When YCu4Si2 (I4/mmm, #139) is calculated with TM, the near-Fermi-level density of states (DOS, window half-width ≈ 0.2 eV) is 0.301 states/eV per atom.
When MgY2Ag (Fm-3m, #225) is calculated with r2SCAN meta-GGA, the a-axis lattice constant is 7.433 Å, the mass density is 5.014 g cm⁻³ and the mean nearest-neighbor separation is 3.219 Å.